Simulation summary

MgZn$_{3}$F$_{8}$ in Immm, neutral vacancy on the zinc sublattice (V$_{Zn}$) (site 1 of 2), supercell size: 36 atoms, reference: pure elements by PBEsol => formation energy 7.95 eV
Ti2Mo2C3 in R3m, neutral C vacancy (site 2 of 3), 28-atom cell, from the pure elements by PBEsol => formation energy 1.51 eV